| Compound | Space group | Case | Functional | Remark | CBM depth below vacuum [eV] | lab value |
|---|---|---|---|---|---|---|
| CuInS2 (copper indium sulfide) | Pnma, #62 | (100) facet, 12.8 Å thick layer | BLYP | - | 4.50 | CuInS2 (chalcopyrite, I-42d): electron affinity = 4.04 eV |
| As4Ca5P4 | C2/m, #12 | (010) facet, 12.1 Å thick layer | LDA | - | 2.73 | - |
| ClHfS2Tl | P21/m, #11 | (100) facet, 16.0 Å thick layer | MS1 | - | 3.93 | - |
| In2Ga2AlN5 | C2 | (100) surface, 3.7 Å film | r2SCAN | - | 3.85 | - |
| I2S2Zr | C2/m, #12 | two-dimensional crystal, number of layers: 2 | r2SCAN+D3(BJ) | - | 4.59 | - |
| InN4Sc3 | Pmmn, #59 | (010) facet, 11.3 Å thick layer | r2SCAN | - | 2.89 | - |
| Na4Se4Sn | P-421c, #114 | (001) facet, 3.6 Å thick layer | WC | - | 3.72 | - |
| STe3Zn4 | I-42m, #121 | (100) facet, 11.8 Å thick layer | PBEsol | - | 3.99 | - |
| RbKMnF6 | F-43m | (110) surface, 5.9 Å film | HSE06 | - | 3.74 | - |
| CdCl6Rb2Sn | R-3, #148 | (10-10) facet, 6.6 Å thick layer | LDA | - | 3.51 | - |
| F3InMn | C2/m, #12 | (100) facet, 16.2 Å thick layer | HSE06 | not the ground state | 2.58 | - |
| MgZn2O3 | Cc | (010) surface, 14.5 Å film | r2SCAN | - | 3.58 | - |
| Bi2CsF7 | - | slab cut parallel to the (100) plane, thickness: approx. 7 Å, indexing: ordered cell, substitution: Cl for outermost F | HSEsol | - | 3.47 | - |
| Br6CaPb2 | C2/m, #12 | two-dimensional crystal, 1 layer thick | HSE06 | - | 3.53 | - |
| CdS2Zn | I-42d, #122 | (110) facet, 4.0 Å thick layer | HSE12s | - | 3.32 | - |
| AsBeHSr | P3m1, #156 | (11-20) facet, 7.9 Å thick layer | HSE06 | - | 2.51 | - |
| AsCuGa2Se2 | Cmc21, #36 | (010) facet, 6.8 Å thick layer | PBEsol+D3 | - | 4.12 | - |
| NbO4V | P2/c, #13 | (001) facet, 5.0 Å thick layer | r2SCAN | - | 4.67 | - |
| AuBaScTe3 | Cmcm, #63 | (110) facet, 8.3 Å thick layer | PBEsol | - | 3.44 | - |
| HfS8Zr3 | P2/m, #10 | two-dimensional crystal, number of layers: 2 | HSE03 | - | 5.19 | - |
| hexagonal beryllium nitride | - | (10-10) facet, 4.9 Å thick layer | r2SCAN+D3(BJ)-ATM | - | 1.94 | - |
| InAl2As3 | Cc | (010) surface, 12.3 Å film | HSE03 | - | 3.93 | - |
| RbLi2F3 | Immm | (100) surface, 5.8 Å film | r2SCAN | - | 0.57 | - |
| α-Fe2O3 | R-3c | (11-20) surface, 4.7 Å film | r2SCAN | - | 5.52 | Fe2O3 (α, R-3c): electron affinity = 4.5 eV |
| ReTe2 (rhenium ditelluride) | - | V(Te)[0] (site 3 of 4) in a sheet, supercell of 36 atoms | LDA | - | 3.95 | - |
| F5K2Ti | Immm, #71 | (100) facet, 8.0 Å thick layer | PBEsol | - | 1.57 | - |
| Al2InNP2 | I-4m2, #119 | (100) facet, 3.7 Å thick layer | HISS | - | 3.40 | - |
| InGa2B2Sb5 | R3m | (11-20) surface, 8.2 Å film | HSE06 | - | 4.12 | - |
| La2MgMnO6 | R-3, #148 | (11-20) facet, 5.5 Å thick layer | r2SCAN+rVV10 | - | 4.21 | - |
| Ag2La2SiSn | P3m1, #156 | (11-20) facet, 4.6 Å thick layer | r2SCAN | - | 2.98 | - |
| ZrBrCl | - | sheet | LDA | - | 4.15 | - |
| In2SSe2 | - | two-dimensional crystal | PBEsol | - | 4.54 | - |